DFT results

formula & symmetry & method & surface energy γ [J/m²] \\
\hline
tetragonal Fe$_3$Co$_3$Rh$_2$(104) & P4/mmm, tetragonal & r2SCAN meta-GGA & 2.32 \\